DFT results

Formula & Space group & System & Theory & Remark & Result \\
\hline
awaruite (FeNi$_3$) & - & substitutional Cd impurity at the Ni site, substitution level 1/24 & PBEsol & - & substitutional energy 1.36 eV \\
TaCu2 & P6/mmm & (11-20) surface, 4.2 Å film & PET-OMat-S (machine-learned potential) & - & surface energy per unit area 1.81 J/m² \\
(010) ZnBeTe$_2$ surface & Pmc2$_1$, #26 & film thickness 21.4 Å & HSE03 & - & ionization potential (IP) 5.39 eV \\
Mn2FePd3Ni6 & Amm2 & neutral Mn-on-Pd antisite (next to 2 Fe, 2 Mn, 6 Ni and 2 Pd), 24-atom cell & PBEsol & - & density of states within about 0.4 eV of the Fermi energy 0.933 states/eV per atom; near-E$_F$ spin polarization -8.27 %; net μ$_{spin}$ per cell 32.18 Bohr magnetons; maximum local spin moment 3.474 Bohr magnetons \\
SnHf$_2$Se$_6$ & - & substitutional Pb impurity at the Sn site in a sheet, substitution level 1/4 & r2SCAN+rVV10 & - & ionization potential (IP) 6.18 eV \\
MgBrAt & C2/m & Na substituting for Mg, 1 in 12 & r2SCAN+D4 & doubtful & net μ$_{spin}$ per cell 0.328 Bohr magnetons; maximum local spin moment 0.082 Bohr magnetons \\
CuAl7 & Cm & Pb substituting for Al (next to 8 Al and 4 Cu), 1 in 42 & rMS-RPBEl & doubtful: it includes the strain energy of another functional's geometry & substitutional energy 1.31 eV \\
GaBiO$_3$ & R$\bar{3}$, #148 & - & HSE06 & doubtful: it relaxed to a cell whose proportions differ from the given one's by over 8% & heat of formation -1.49 eV atom⁻¹ \\
(100) In$_2$PtRhBa surface & P4/nmm, #129 & film thickness 4.6 Å & HISS+SOC & doubtful: it includes the strain energy of another functional's geometry & surface energy per unit area 0.85 J/m² \\
(11$\bar{2}$0) RhLiRb$_2$Br$_6$ surface & P$\bar{3}$m1, #164 & film thickness 14.5 Å & r2SCAN & - & ionization potential (IP) 6.02 eV \\
BiGaO$_4$ & Cmmm, #65 & - & PBEsol & - & lowest optical phonon frequency at Γ (imaginary shown as negative) 83.43 1/cm \\
ordered Cd$_{0.25}$Zn$_{0.75}$S$_{0.25}$Te$_{0.75}$ & Pm, #6 & neutral vacant Te site (site 6 of 6), supercell of 32 atoms & HSE06 & - & theoretical largest spacing between adjacent energy levels near the Fermi level 1.753 eV; theoretical energy gap between occupied and unoccupied states 1.753 eV \\